Task: estimate the B3LYP-D4/C-PCM result for the second transition state in the aqueous cleavage of the Ge-Ge bond of Ge(OH)3-GeH3 (a cluster model of germanium) by HF2⁻ with NH4⁺ (3 further explicit waters, etchant at 1 mol/L, its parts already together, associative path; at this point: Ge-Ge breaks).
Answer: length of the Ge–Ge bond to the leaving group 3.605 angstrom and magnitude of the imaginary vibrational frequency 65 cm⁻¹

Task: estimate the RPBE on rescaled r2SCAN geometries result for O trapped at a vacancy of Si in TaSi₂ (space group P6₂22) (Si vacancy creation plus O insertion beside 1 Si, chemical potentials set by O₂ gas and pure silicon) (remark: not checked against measurements).
Answer: E_sol (no ZPE) 0.57 eV and energy of dissolution (r2SCAN ZPVE included) 0.60 eV

Q: What does DFT (r2SCAN) give for an O atom (bonded to 2 In and 1 Ga; 3.87 Å from the defect) at an O vacancy (charge 0; the missing O was bonded to 4 In; nearest metals In at 1.7 Å, In at 1.9 Å, In at 2.3 Å, In at 2.4 Å and Ga at 3.5 Å) in amorphous In-Ga oxide (In:Ga = 2:1) (remark: not checked against measurements; a learned potential made the glass; it may ionize in a larger cell; with the core hole its sign may differ)?
A: The initial-state O 1s core-level shift (CLS) from the mean O binding energy in the defect-free film is -0.08 eV and the initial-state oxygen 1s core-electron binding energy minus that of the same atom without the defect is 0.23 eV.

Task: estimate the RPBE//r2SCAN+rVV10 result for the reaction O-H* + Si2Cl6 → O-Si(SiCl3)Cl2* + HCl (first ligand exchange; SiCl3 = trichlorosilyl) on hydroxylated hexagonal La₂O₃(0001) at a coverage of 10.0 OH per nm² (1.20 nm² simulation cell) (remark: not checked against measurements).
Answer: E_ads before reaction (negative = bound) -0.84 eV, net reaction energy including product desorption, from separated reactants to separated products -0.41 eV and E_rxn at the most stable site found (separated products vs. separated reactants) -0.55 eV

Q: What does DFT (PBEsol) give for amorphous Ni54Al36O10 (melt-quenched) (remark: its elements have begun to separate, so it may depend on the cell's size; a learned potential made the glass)?
A: The density (ρ) is 6.12 g/cm³.

Task: estimate the RPBE//rev-vdW-DF2 result for the reaction Rh(hfac)(CO)2* → Rh(CO)2* + hfac* on Rh(211) precovered with 10.1 H per nm² (1.78 nm² cell, hfac: hexafluoroacetylacetonate) (remark: the barrier may be far too high, as the path may not begin at the reactant's lowest pose; DFT didn't follow the whole path; it binds differently on the clean surface; the clean surface's value is doubtful).
Answer: difference in gas-referenced transition-state energy between the covered and clean surfaces (covered − clean) 1.67 eV

Task: estimate the RPBE on rescaled r2SCAN geometries result for the B-O pair (interstitial B and interstitial O) in Al (space group Fm3̄m) (108-site supercell, B–O distance 5.19 Å, no shared host neighbors, B coordinated by 6 Al and O by 4 Al) (remark: not checked against measurements).
Answer: E_b (positive if bound) 0.036 eV

Task: estimate the ωB97M-V/C-PCM//B3LYP-D4 result for the Hf-O bond of Hf(OH)₃-OTi(OH)₃ (model cluster of doped or mixed HfO₂) cleaved in water by H₃PO₄ (3 added explicit waters, c(etchant) = 1 mol/L, via initial addition of the new group to the metal) (remark: this method missed its lab check; includes the metal's uptake of water; the metal may hold too few waters; forms with a further bridge, which can be much lower, were left out).
Answer: Gibbs free energy change at 25 °C from the separated reactants to transition state 1 (Hf-O bond-forming step) -74.1 kJ/mol, relative free energy of the second transition structure (H transfer) at 25 °C, with the sum of the isolated reactants set to zero -80.8 kJ/mol, ΔG(IM2) relative to isolated reactants (bond unbroken, new metal-bound group other than H₂O, T = 25 °C) -113.2 kJ/mol and Gibbs free energy change from the isolated reactants to transition state 3 (hafnium–oxygen bond scission) at 25 °C -51.3 kJ/mol

Task: estimate the harmonic transition-state theory on r2SCAN+rVV10//rev-vdW-DF2 result for the reaction Al(C2H5)Cl* → Al(C2H5)* + Cl* on Al/Ru-terminated RuAl(110) (remark: the same calculation in rev-vdW-DF2 missed its lab check on barriers; the slab's lower magnetic state isn't used).
Answer: log10(k_f/s⁻¹) at 200 °C 11.4, log10(k_f/s⁻¹) at 300 °C 11.7, log10(k_f/s⁻¹) at 400 °C 11.9 and log10(k_rev/s⁻¹) at 300 °C, per site at unit coverages 11.0

Task: estimate the DFT (r2SCAN) result for an O atom (bonded to 1 In and 2 Ga; 2.67 Å from the defect) at an O vacancy holding one H (charge +1; as H on metal; the missing O was bonded to 3 In and 1 Zn; nearest metals In at 2.1 Å, In at 2.2 Å, Zn at 2.2 Å, In at 2.4 Å and Ga at 2.9 Å) in amorphous mixed oxide of indium, gallium and zinc in the atomic proportions 3:1:1 (remark: not checked against measurements; a learned potential made the glass; without the cell's charged background, about 0.2 eV higher per unit of positive charge; with the core hole its sign may differ).
Answer: initial-state O 1s core-level shift (CLS) from the mean O binding energy in the defect-free film -0.17 eV and initial-state oxygen 1s core-electron binding energy minus that of the same atom without the defect 0.13 eV

Q: What does r2SCAN+rVV10 give for a surface Hf atom (bonded to 6 O, and to Cl of the adsorbate; 1.3 Å below the adsorbate-free surface's top heavy atom) beside reacted GeCl4 (split into Cl3Ge (on O) and Cl (on Hf)) on HfO₂ (amorphous, 6.7 surface OH per nm²) (at a coverage of 0.84/nm²) (remark: one small patch, and a learned potential made the glass; other products may be lower)?
A: The length of the shortest hafnium–oxygen bond is 2.01 angstrom, the longest Hf–O bond length is 2.34 angstrom and the bond length between surface Hf and adsorbate Cl is 2.51 angstrom.

Task: estimate the RPBE on r2SCAN geometries result for Sn on Al's site in ScAl (space group Pm-3m) (rich limits set by the pure elements or spontaneous vacancies, ignoring other compounds) (remark: not checked against measurements).
Answer: solution energy of Sn under Sc-rich conditions, relative to bulk Sn -0.71 eV and solution energy of Sn under Al-rich conditions, relative to bulk Sn 0.15 eV

Q: What does DFT (r2SCAN) give for a substitutional Co dopant in diamond-cubic Ge (neutral charge state with 1 unpaired electron)?
A: The distance of the cobalt atom from its nominal lattice position is 0.00 angstrom.

Q: What does r2SCAN molecular dynamics give for one impact of a neutral 50 eV Ar atom on uncovered Mo(110) substrate (polar angle of incidence 75°, impact parameters of 1.83 Å and 1.43 Å with respect to two first-layer Mo atoms, surface temperature 0 K, evaluated when the force on the projectile peaks) (remark: one trajectory, not a mean)?
A: The projectile force F_proj is 12.3 eV/Å, the nearest-neighbour projectile–Mo separation d_NN is 1.98 angstrom, the projectile position along the inward surface normal, with the highest host atom as zero is -1.74 angstrom and the projectile KE is 45.68 eV.

Task: estimate the DD-RSH-CAM result for Cu on Al's site in GaAl3P4 (space group P-43m) (an ordered alloy) (remark: this method missed its lab check on levels).
Answer: PL FWHM (300 K, electron capture, initial charge -1) 0.23 eV

Q: What does HSE06 ΔSCF give for a Si atom (bonded to 2 O at 1.62 Å and 2 C at 1.78 to 1.91 Å; 2.6 Å from the defect's centre; 0.2 Å into the amorphous SiO2 from the interface) at Si on C's site (charge 0; 2.0 Å into the 4H-SiC from the interface) in a stack of SiO₂ film on (112̄0)-oriented 4H-SiC (remark: atoms' shifts narrowly missed their lab check; one small model of the interface; the frozen core made Si's shifts 12% too large in test molecules)?
A: The ΔE_B(Si 2p) relative to the same atom in the defect-free system is 0.16 eV.

Task: estimate the ωB97M-V//ωB97X-D3(BJ) result for the gas-phase ligand exchange Hf(N(CH3)2)4 + Al(CH3)2Cl → Hf(N(CH3)2)3Cl + Al(N(CH3)2)(CH3)2 (remark: not checked against measurements).
Answer: enthalpy of reaction at 298 K -42.3 kJ/mol, ΔG_r at 1 bar and 100 °C -36.4 kJ/mol, ΔG_r at 1 bar and 200 °C -35.5 kJ/mol, ΔG_r at 1 bar and 300 °C -34.8 kJ/mol and ΔG_r at 1 bar and 400 °C -34.1 kJ/mol

Task: estimate the HSE06 on r2SCAN geometries result for Y₂O₃ (space group Ia3̄) (bixbyite-type, [100] tensile loading, all other stress components relaxed) (remark: the same calculation in r2SCAN missed its lab check; in r2SCAN an instability sets in before the peak).
Answer: ideal tensile strength estimated at the r2SCAN peak strain 39.6 GPa

Task: estimate the DFT (r2SCAN) result for interstitial Rh in amorphous TiO₂ (charge state +1, averaged over cells) (remark: a learned potential made the glass).
Answer: Bader charge on the rhodium (Rh) atom at the migration transition state 0.73 e, total spin magnetic moment at the top of the migration barrier 0.0 μB, distance between Rh and the closest neighboring atom in the activated state of migration 1.93 angstrom and distortion energy of the amorphous matrix at the saddle point for migration 1.88 eV

Task: estimate the LAK with a full core hole on r2SCAN geometries result for an O atom (neighbours Ga at 1.90 Å (which has 4 O), Ga at 1.93 Å (4 O), Ga at 1.94 Å (5 O)) in amorphous mixed oxide of indium, gallium and zinc in the atomic proportions 1:4:1 (pristine structure from quench run 7, 1 eV line broadening, absolute energy scale set by the measured peak of ZnO) (remark: not checked against measurements; a learned potential made the glass).
Answer: O K-edge absorption cross section at the 1st of 3 peaks 1.26 Mb, cross section at the 2nd of 3 maxima in the O K-edge NEXAFS 0.97 Mb and O K-edge XAS peak height (absolute cross section, 3rd of 3 peaks) 0.55 Mb

Task: estimate the HSE06 ΔSCF on r2SCAN geometries result for a tellurium divacancy in zincblende CdTe (space group F4̄3m) (charge 0, atom: Cd with 3 Te at 2.77 Å, 3.4 Å from the defect) (remark: such values missed their lab check, which had only other elements).
Answer: Cd 3d XPS chemical shift relative to the defect-free host 0.46 eV

Task: estimate the r2SCAN with semicore states result for an O atom (bonded to 4 Zn at 1.94 to 2.04 Å) in amorphous Ga-Zn-O with Ga:Zn = 1:2 (quenched, defect-free, sample ID 5) (remark: such values missed their lab check; a learned potential made the glass).
Answer: electric quadrupole coupling constant C_Q of the O-17 nucleus 4.66 MHz

Task: estimate the harmonic transition-state theory on rev-vdW-DF2 result for the elementary step AlH(CH₃)₂* → Al(CH₃)₂* + H* on the Al termination of Al₃Ti(110) at 15.0 nm⁻² F precoverage (periodic surface cell of 1.4 square nanometres) (remark: this method missed its lab check on clean surfaces' barriers; the layer has a lower arrangement that the search missed; the saddle has no imaginary mode on a rigid slab; the surface itself rearranges; may include a further rebuilding of the surface; any barrier to entering the layer is left out).
Answer: decadic logarithm of the reactive sticking coefficient at 300 °C in the absence of blocking by the layer -0.2

Q: What does r2SCAN+rVV10 give for one Kr atom in a-Ga₂O₃ (at one cell's bottleneck, in a ring of 6 Ga and 6 O atoms, centred 1.23 Å from the nearest atom of the undisturbed glass, closest contact Kr to O 2.53 Å, at the transition state) (remark: a learned potential made the glass; bonds of the glass change; a lower path may be missing)?
A: The ω_harm of the guest (highest mode, fixed host) is 210 cm⁻¹ and the harmonic wavenumber ν̃ of the 2nd highest guest mode in a rigid glass matrix is 150 cm⁻¹.